Relaxed structures from a DFT study of Ge on Si's site next to interstitial Fe in Si (Fd-3m)

They can include metastable forms and reference structures, such as a clean host or a free molecule. Learned potentials proposed many of the starting structures, and made any amorphous part.

A periodic cell (FeGeSi215, net moment 2 μB), relaxed in HSE06:
217
Lattice="16.3327 0 0 0 0 16.3327 0 -16.3327 0" pbc="T T T"
Si 0.695 -15.651 0.688
Si 6.125 -15.652 0.681
Si 11.554 -15.654 0.688
Fe 14.291 -15.652 0.717
Si 3.402 -12.932 0.678
Si 8.847 -12.931 0.684
Si 14.292 -12.915 0.688
Si 0.679 -10.208 0.678
Si 6.125 -10.208 0.681
Si 11.57 -10.208 0.684
Si 3.403 -7.486 0.681
Si 8.847 -7.486 0.681
Si 14.291 -7.486 0.681
Si 0.68 -4.764 0.684
Si 6.125 -4.764 0.681
Si 11.571 -4.764 0.678
Si 14.29 -2.057 0.688
Si 3.403 -2.041 0.684
Si 8.847 -2.04 0.678
Si 4.763 -14.292 2.041
Si 10.209 -14.287 2.048
Si 2.046 -11.565 2.037
Si 7.485 -11.569 2.042
Si 12.926 -11.57 2.048
Si 4.765 -8.846 2.041
Si 10.208 -8.846 2.042
Si 15.652 -8.848 2.041
Si 2.042 -6.126 2.042
Si 7.485 -6.126 2.041
Si 12.931 -6.124 2.041
Si 4.765 -3.403 2.042
Si 10.204 -3.407 2.036
Si 15.656 -3.402 2.048
Si 2.041 -0.685 2.048
Si 7.487 -0.68 2.041
Si 15.673 -14.27 2.07
Si 12.909 -0.702 2.07
Si 3.404 -15.655 3.403
Si 14.291 -15.652 3.422
Si 8.845 -15.649 3.403
Si 0.697 -12.914 3.42
Si 6.124 -12.93 3.402
Si 11.566 -12.927 3.407
Si 3.404 -10.206 3.403
Si 8.846 -10.207 3.403
Si 14.288 -10.206 3.403
Si 0.681 -7.487 3.402
Si 6.125 -7.486 3.403
Si 11.569 -7.485 3.402
Si 3.403 -4.765 3.403
Si 8.845 -4.765 3.403
Si 14.294 -4.766 3.403
Si 11.553 -2.058 3.42
Si 0.684 -2.045 3.407
Si 6.126 -2.042 3.402
Si 2.047 -14.297 4.769
Si 7.484 -14.291 4.764
Si 12.926 -14.287 4.762
Si 4.764 -11.569 4.763
Si 10.206 -11.567 4.766
Si 15.646 -11.564 4.769
Si 2.042 -8.847 4.763
Si 7.486 -8.847 4.764
Si 12.929 -8.846 4.764
Si 4.764 -6.125 4.764
Si 10.208 -6.125 4.763
Si 15.653 -6.126 4.764
Si 2.044 -3.405 4.766
Si 7.486 -3.403 4.763
Si 12.936 -3.408 4.769
Si 4.765 -0.681 4.764
Si 10.203 -0.675 4.769
Si 15.657 -0.685 4.762
Si 0.68 -15.656 6.126
Si 6.125 -15.652 6.123
Si 11.57 -15.649 6.126
Si 3.405 -12.93 6.126
Si 8.846 -12.93 6.125
Si 14.288 -12.931 6.126
Si 0.681 -10.206 6.126
Si 6.125 -10.208 6.125
Si 11.569 -10.207 6.125
Si 3.403 -7.486 6.125
Si 8.847 -7.486 6.125
Si 14.291 -7.486 6.123
Si 0.681 -4.765 6.125
Si 6.125 -4.764 6.125
Si 11.568 -4.766 6.126
Si 3.403 -2.042 6.125
Si 8.845 -2.042 6.126
Si 14.295 -2.041 6.126
Si 4.767 -14.291 7.485
Si 10.207 -14.291 7.487
Si 15.652 -14.291 7.484
Si 2.042 -11.569 7.485
Si 7.486 -11.569 7.486
Si 12.93 -11.568 7.487
Si 4.764 -8.847 7.486
Si 10.208 -8.847 7.486
Si 15.652 -8.844 7.485
Si 2.042 -6.125 7.486
Si 7.486 -6.125 7.486
Si 12.93 -6.128 7.485
Si 4.764 -3.403 7.486
Si 10.207 -3.403 7.485
Si 15.653 -3.404 7.487
Si 2.043 -0.681 7.487
Si 7.483 -0.681 7.485
Si 12.93 -0.681 7.484
Si 3.407 -15.653 8.843
Si 8.842 -15.652 8.843
Si 14.291 -15.652 8.845
Si 0.681 -12.93 8.844
Si 6.126 -12.93 8.847
Si 11.569 -12.93 8.848
Si 3.403 -10.208 8.847
Si 8.847 -10.208 8.847
Si 14.291 -10.204 8.843
Si 0.681 -7.485 8.847
Si 6.125 -7.486 8.847
Si 11.569 -7.487 8.847
Si 3.402 -4.764 8.847
Si 8.847 -4.764 8.847
Si 14.291 -4.768 8.843
Si 0.681 -2.042 8.848
Si 6.124 -2.042 8.847
Si 11.569 -2.042 8.844
Si 2.048 -14.29 10.201
Si 7.485 -14.292 10.208
Si 12.931 -14.292 10.207
Si 4.765 -11.569 10.207
Si 10.208 -11.569 10.209
Si 15.654 -11.563 10.201
Si 2.042 -8.846 10.207
Si 7.486 -8.847 10.208
Si 12.93 -8.846 10.208
Si 4.763 -6.125 10.208
Si 10.207 -6.126 10.207
Si 15.652 -6.126 10.208
Si 2.041 -3.403 10.209
Si 7.485 -3.403 10.207
Si 12.929 -3.409 10.201
Si 4.765 -0.68 10.208
Si 10.202 -0.682 10.201
Si 15.651 -0.68 10.207
Si 6.125 -15.652 11.57
Si 11.561 -15.655 11.56
Si 0.688 -15.65 11.56
Si 3.405 -12.93 11.568
Si 8.846 -12.93 11.569
Si 14.294 -12.922 11.559
Si 0.681 -10.206 11.568
Si 6.125 -10.208 11.569
Si 11.569 -10.207 11.569
Si 3.403 -7.486 11.569
Si 8.847 -7.486 11.569
Si 14.291 -7.486 11.57
Si 0.68 -4.764 11.569
Si 6.124 -4.764 11.569
Si 11.569 -4.766 11.568
Si 3.403 -2.042 11.569
Si 8.845 -2.042 11.568
Si 14.289 -2.05 11.56
Si 4.765 -14.291 12.93
Si 10.205 -14.297 12.928
Si 15.683 -14.26 12.905
Si 2.049 -11.562 12.927
Si 7.486 -11.569 12.93
Si 12.935 -11.566 12.928
Si 4.765 -8.845 12.93
Si 10.208 -8.847 12.93
Si 15.653 -8.846 12.931
Si 2.042 -6.125 12.93
Si 7.484 -6.127 12.929
Si 12.93 -6.126 12.93
Si 4.764 -3.403 12.93
Si 10.201 -3.41 12.927
Si 15.647 -3.406 12.928
Si 2.045 -0.675 12.928
Si 7.485 -0.681 12.931
Si 12.899 -0.712 12.905
Si 8.847 -15.655 14.293
Ge 14.291 -15.652 14.255
Si 3.403 -15.649 14.293
Si 0.692 -12.919 14.288
Si 6.126 -12.93 14.292
Si 11.552 -12.913 14.281
Si 3.407 -10.204 14.291
Si 8.843 -10.205 14.291
Si 14.294 -10.208 14.293
Si 0.681 -7.485 14.292
Si 6.125 -7.486 14.291
Si 11.569 -7.487 14.292
Si 3.406 -4.767 14.291
Si 8.843 -4.768 14.291
Si 14.288 -4.764 14.293
Si 0.697 -2.058 14.281
Si 11.558 -2.053 14.288
Si 6.124 -2.042 14.292
Si 2.037 -14.288 15.649
Si 15.655 -11.574 15.649
Si 12.927 -3.398 15.649
Si 10.212 -0.684 15.649
Si 7.487 -14.292 15.653
Si 12.896 -14.258 15.654
Si 4.765 -11.569 15.652
Si 10.201 -11.562 15.657
Si 2.042 -8.846 15.652
Si 7.484 -8.845 15.653
Si 12.93 -8.848 15.653
Si 4.765 -6.127 15.653
Si 10.208 -6.126 15.652
Si 15.652 -6.124 15.653
Si 2.049 -3.41 15.657
Si 7.485 -3.403 15.652
Si 4.763 -0.68 15.653
Si 15.685 -0.714 15.654

A periodic cell (FeGeSi215, net moment 2 μB), relaxed in HSE06:
217
Lattice="16.3327 0 0 0 0 16.3327 0 -16.3327 0" pbc="T T T"
Si 0.696 -15.651 0.688
Si 6.125 -15.652 0.68
Si 11.555 -15.654 0.688
Fe 14.292 -15.652 0.717
Si 3.403 -12.932 0.677
Si 8.847 -12.931 0.683
Si 14.293 -12.915 0.688
Si 0.68 -10.208 0.677
Si 6.125 -10.208 0.681
Si 11.57 -10.208 0.683
Si 3.403 -7.486 0.681
Si 8.847 -7.486 0.681
Si 14.292 -7.486 0.68
Si 0.68 -4.764 0.683
Si 6.125 -4.764 0.681
Si 11.571 -4.763 0.677
Si 14.29 -2.056 0.688
Si 3.404 -2.041 0.683
Si 8.848 -2.04 0.677
Si 4.763 -14.292 2.041
Si 10.21 -14.287 2.048
Si 2.046 -11.565 2.036
Si 7.485 -11.569 2.042
Si 12.927 -11.57 2.048
Si 4.765 -8.846 2.041
Si 10.208 -8.846 2.042
Si 15.652 -8.848 2.041
Si 2.042 -6.126 2.042
Si 7.486 -6.126 2.041
Si 12.931 -6.124 2.041
Si 4.765 -3.403 2.042
Si 10.204 -3.407 2.036
Si 15.657 -3.402 2.048
Si 2.041 -0.685 2.048
Si 7.487 -0.68 2.041
Si 15.674 -14.27 2.07
Si 12.909 -0.702 2.07
Si 3.405 -15.655 3.402
Si 14.292 -15.652 3.421
Si 8.846 -15.649 3.402
Si 0.697 -12.914 3.42
Si 6.124 -12.93 3.402
Si 11.566 -12.927 3.406
Si 3.405 -10.206 3.403
Si 8.847 -10.207 3.402
Si 14.289 -10.206 3.402
Si 0.681 -7.487 3.402
Si 6.125 -7.486 3.403
Si 11.569 -7.485 3.402
Si 3.404 -4.764 3.402
Si 8.846 -4.765 3.403
Si 14.294 -4.765 3.402
Si 11.554 -2.057 3.42
Si 0.684 -2.045 3.406
Si 6.126 -2.042 3.402
Si 2.047 -14.297 4.768
Si 7.485 -14.29 4.764
Si 12.926 -14.287 4.762
Si 4.764 -11.569 4.763
Si 10.206 -11.567 4.765
Si 15.647 -11.564 4.768
Si 2.042 -8.847 4.763
Si 7.486 -8.847 4.763
Si 12.93 -8.846 4.764
Si 4.764 -6.125 4.763
Si 10.208 -6.125 4.763
Si 15.653 -6.126 4.764
Si 2.044 -3.405 4.765
Si 7.486 -3.403 4.763
Si 12.936 -3.408 4.768
Si 4.765 -0.681 4.764
Si 10.203 -0.675 4.769
Si 15.657 -0.685 4.762
Si 0.68 -15.656 6.125
Si 6.125 -15.652 6.123
Si 11.57 -15.649 6.125
Si 3.405 -12.93 6.126
Si 8.847 -12.93 6.125
Si 14.288 -12.931 6.125
Si 0.682 -10.206 6.126
Si 6.125 -10.208 6.124
Si 11.569 -10.207 6.125
Si 3.403 -7.486 6.125
Si 8.847 -7.486 6.124
Si 14.292 -7.486 6.123
Si 0.681 -4.764 6.125
Si 6.125 -4.764 6.125
Si 11.569 -4.766 6.126
Si 3.404 -2.042 6.125
Si 8.845 -2.042 6.126
Si 14.295 -2.041 6.125
Si 4.767 -14.291 7.484
Si 10.207 -14.291 7.486
Si 15.653 -14.291 7.484
Si 2.043 -11.568 7.485
Si 7.486 -11.569 7.486
Si 12.93 -11.568 7.486
Si 4.764 -8.847 7.485
Si 10.208 -8.847 7.486
Si 15.653 -8.844 7.484
Si 2.042 -6.125 7.486
Si 7.486 -6.125 7.485
Si 12.93 -6.128 7.484
Si 4.764 -3.403 7.486
Si 10.208 -3.403 7.485
Si 15.653 -3.404 7.486
Si 2.043 -0.681 7.486
Si 7.483 -0.681 7.484
Si 12.931 -0.68 7.484
Si 3.408 -15.652 8.843
Si 8.843 -15.652 8.843
Si 14.292 -15.652 8.845
Si 0.682 -12.929 8.844
Si 6.126 -12.93 8.847
Si 11.569 -12.93 8.848
Si 3.403 -10.208 8.846
Si 8.848 -10.208 8.847
Si 14.291 -10.203 8.843
Si 0.681 -7.485 8.847
Si 6.125 -7.486 8.846
Si 11.569 -7.487 8.847
Si 3.403 -4.763 8.847
Si 8.847 -4.764 8.846
Si 14.292 -4.768 8.843
Si 0.681 -2.042 8.848
Si 6.124 -2.042 8.847
Si 11.569 -2.042 8.844
Si 2.049 -14.29 10.2
Si 7.485 -14.291 10.208
Si 12.932 -14.292 10.207
Si 4.765 -11.568 10.207
Si 10.209 -11.569 10.208
Si 15.654 -11.562 10.2
Si 2.043 -8.846 10.207
Si 7.487 -8.847 10.207
Si 12.931 -8.846 10.208
Si 4.764 -6.125 10.207
Si 10.208 -6.126 10.207
Si 15.652 -6.126 10.208
Si 2.042 -3.402 10.208
Si 7.485 -3.403 10.207
Si 12.929 -3.409 10.2
Si 4.765 -0.68 10.208
Si 10.202 -0.682 10.2
Si 15.652 -0.679 10.207
Si 6.125 -15.652 11.569
Si 11.562 -15.655 11.559
Si 0.689 -15.65 11.559
Si 3.405 -12.93 11.567
Si 8.847 -12.93 11.568
Si 14.294 -12.922 11.559
Si 0.681 -10.206 11.567
Si 6.126 -10.208 11.568
Si 11.57 -10.207 11.568
Si 3.403 -7.485 11.568
Si 8.847 -7.486 11.568
Si 14.292 -7.486 11.569
Si 0.681 -4.764 11.568
Si 6.125 -4.764 11.568
Si 11.569 -4.766 11.567
Si 3.404 -2.042 11.568
Si 8.845 -2.042 11.567
Si 14.289 -2.049 11.559
Si 4.765 -14.291 12.93
Si 10.205 -14.297 12.928
Si 15.684 -14.26 12.904
Si 2.05 -11.561 12.927
Si 7.486 -11.569 12.93
Si 12.936 -11.566 12.928
Si 4.766 -8.845 12.929
Si 10.208 -8.847 12.93
Si 15.653 -8.846 12.93
Si 2.042 -6.125 12.93
Si 7.485 -6.127 12.929
Si 12.93 -6.126 12.93
Si 4.764 -3.403 12.93
Si 10.201 -3.41 12.926
Si 15.647 -3.406 12.928
Si 2.045 -0.675 12.928
Si 7.485 -0.681 12.93
Si 12.899 -0.712 12.904
Si 8.847 -15.655 14.293
Ge 14.292 -15.652 14.254
Si 3.403 -15.649 14.293
Si 0.692 -12.919 14.288
Si 6.127 -12.93 14.291
Si 11.553 -12.913 14.281
Si 3.407 -10.204 14.291
Si 8.844 -10.205 14.291
Si 14.295 -10.208 14.293
Si 0.681 -7.485 14.291
Si 6.125 -7.486 14.291
Si 11.569 -7.487 14.291
Si 3.407 -4.767 14.291
Si 8.843 -4.768 14.291
Si 14.289 -4.764 14.293
Si 0.698 -2.058 14.281
Si 11.558 -2.053 14.288
Si 6.124 -2.042 14.291
Si 2.038 -14.288 15.649
Si 15.656 -11.573 15.649
Si 12.928 -3.398 15.649
Si 10.213 -0.683 15.649
Si 7.487 -14.292 15.653
Si 12.897 -14.258 15.654
Si 4.765 -11.569 15.652
Si 10.201 -11.562 15.657
Si 2.042 -8.846 15.652
Si 7.485 -8.845 15.652
Si 12.931 -8.848 15.653
Si 4.766 -6.126 15.652
Si 10.208 -6.126 15.652
Si 15.652 -6.124 15.653
Si 2.049 -3.41 15.657
Si 7.485 -3.403 15.652
Si 4.763 -0.68 15.653
Si 15.686 -0.714 15.654
